rev-vdW-DF2 gives Al(CH3CH(CH2)CH3)2Cl* on NiAl(110) with mixed Al/Ni termination (remark: this method missed its lab check on binding energies) a harmonic Gibbs free energy of adsorption at 10 Pa and 200 °C of -0.13 eV, a harmonic Gibbs free energy of adsorption at 10 Pa and 300 °C of 0.16 eV and a harmonic Gibbs free energy of adsorption at 10 Pa and 400 °C of 0.46 eV.

r2SCAN+rVV10 gives the etch step (*Ge)(*Si)SiF2 + HF(g) → (*Ge)SiF3 + *SiH (HF breaking the Si-Si back bond; once the site has reacted with 1 HF) on dimerized Si0.5Ge0.5(100)-(2×1) with all dimer atoms singly capped by hydrogen (at the Si that starts bonded to F at 1.60, F at 1.61, Si at 2.35 and Ge at 2.39 Å, whose 2.35 Å bond breaks, 1.22 nm² cell) (remark: not checked against measurements; one random arrangement of the alloy) an energy of adsorption before reaction (negative = favourable) of -0.30 eV and a reaction energy from separated reactants to product of -1.31 eV.

ωB97M-V without VV10//ωB97X-D3(BJ) predicts that gaseous AsF2Cl (name: chlorodifluoroarsine) has a dipole moment μ of 2.32 D.

ωB97M-V//ωB97X-D3(BJ) predicts that the gas-phase fragmentation reaction [B(GeH3)Cl2]⁺ → [GeH3]⁺ + BCl2 (remark: not checked against measurements) has an energy of dissociation at 0 K of 1.87 eV.